Simulation summary

## NaZr2VF11 (space group C2/m)
a test of r2SCAN+U's magnetic order (no splitting calculated) results
average altermagnetic spin splitting (HSE06): 0.000 eV

## ClF2Fe (space group P4/mmm)
a test of r2SCAN+U's magnetic order (no splitting calculated) results
average altermagnetic spin splitting (HSE06): 0.000 eV

## nickel(II) niobate (space group P4_2/mnm)
a test of r2SCAN+U's magnetic order (no splitting calculated) results
average altermagnetic spin splitting (HSE06): 0.000 eV

## Fe3Li2O8Ru (space group P6_3mc)
a test of r2SCAN+U's magnetic order (no splitting calculated) results
average altermagnetic spin splitting (HSE06): 0.000 eV